Calculated properties

formula; symmetry; case; functional; remark; result; lab value
C₁₀H₁₀FeN₄O₁₀; P1̄; 3 GPa; rev-vdW-DF2+SOC; -; magnetic moment per atom 0.11 μB per atom; -
CuSbTe3; Cmc21; -; hybrid DFT (HSE06); -; formation enthalpy -0.09 eV atom⁻¹; -
intermetallic Mg₅Ag₆In; Immm; -; DFT (r2SCAN); -; "unit-cell parameter a 4.630 angstrom; b-axis length 6.790 angstrom; unit-cell edge length c 13.92 angstrom; density 6.703 g cm⁻³; average nearest-neighbour interatomic distance 2.840 angstrom"; -
C₂F₆Zn; P2₁/c; 2 GPa; HLE17; -; calculated direct band gap 6.780 eV; -
potassium sodium lanthanum fluoride K₂NaLaF₆; I4/m; under biaxial strain of -0.75% in the (001) plane; hybrid DFT (HSE06); -; mean atomic volume 18.0 Å³ per atom; -
Ta3AgAu2Zn6; Cmmm; -; DFT (r2SCAN); -; compression modulus 148 GPa; -
scandium tin selenide Sc₄SnSe₃; Cmmm; -; DFT (PBEsol); -; formation enthalpy -1.41 eV atom⁻¹; -
Fr2PtF5; P4/mmm; -; DFT (r2SCAN); -; formation enthalpy -2.28 eV atom⁻¹; -
PdO₂F; C222₁; under biaxial strain of +3% in the (010) plane; r2SCAN+SOC; -; "DOS within ~0.2 eV of EF 0.494 states/eV per atom; total energy per atom referenced to zero strain 9.083 meV/atom; average in-plane normal stress (+ tensile, − compressive) 3.833 GPa"; -
cesium zirconium iodide Cs₂ZrI₆; Fm3̄m; -; DFT (PBEsol); -; mean atomic volume 42.6 Å³ per atom; -
33R-SiC; R3m; 4 GPa; DFT (r2SCAN); -; calculated band gap 2.37 eV; SiC (33R, R3m) at ambient pressure: band gap = 3.0 eV
BiAsO₄; I4₁/amd; -; hybrid DFT (HSE06); doubtful: two programs disagree under PBEsol; calculated direct band gap 4.932 eV; -
tantalum rhodium silicide Ta₄RhSi; I422; -; DFT (r2SCAN); -; mean atomic volume 16.6 Å³ per atom; -
RbSbV₂O₆; I4̄2m; -; PET-OMat-S (machine-learned potential); -; mean atomic volume 12.0 Å³ per atom; -
Ca₃GeO₅; I4/mcm; -; DFT (r2SCAN); -; "elastic constant C33 185.9 GPa; elastic constant C44 68.32 GPa; isotropic Poisson ratio (VRH) 0.247; longitudinal sound speed in the polycrystalline material 6.729 km/s; transverse wave speed cT in a polycrystalline solid 3.901 km/s; Debye temperature from elastic constants 550.6 K"; -
magnesium cadmium zinc sulfide MgCd₂Zn₃S₆; P3m1; under biaxial strain of +1% in the (112̄0) plane; DFT (PBEsol); -; electron effective mass m* 0.16 m_0; -